Computed values

hexagonal diamond silicon | GFN1-xTB (tight binding) | relative energy (diamond lattice taken as zero) 17.49 meV atom⁻¹